[r2SCAN shifted to the HSE06 gap] Ga6Ba4O12S (space group I-43m, cubic): energy at which direct absorption first reaches 10 per micrometre = 5.18 eV, 589 nm absorption coefficient due to k-conserving transitions = 0.00 per μm, ideal solar cell efficiency η (thickness L = 0.5 μm, direct absorption) = 0.7 %